{"compound": "trigonal SiSn", "space_group": "#156", "method": "rVV10", "calculated Eg [eV]": 0.31}
{"compound": "trigonal rhenium hexachloride", "space_group": "#162", "method": "LDA", "remark": "doubtful: the smearing may have much effect on the result", "magnetic moment [μ_B/atom]": 0.00}
{"compound": "NbW3S4Se4", "space_group": "P-6m2", "system": "-3% biaxial strain in the (0001) plane", "method": "r²SCAN+rVV10", "electronic density of states near the Fermi level (within about 0.4 eV) [states/eV per atom]": 0.253}
{"compound": "trigonal WPt₂S₄Se₂", "space_group": "#156", "method": "LDA (VWN)", "electronic density of states near the Fermi level (within about 0.2 eV) [states/eV per atom]": 0.132}